Simulation summary

Co1 Ni1 O2 in R3̄m, rhombohedral, (101̄4)-oriented surface, on: cation; r2SCAN+U; energy change upon CO adsorption on a metal or metalloid ion -0.50 eV; energy change upon H₂O adsorption on a metal or metalloid ion -0.62 eV; adsorption energy difference (CO minus H₂O) at a metal or metalloid cation site 0.12 eV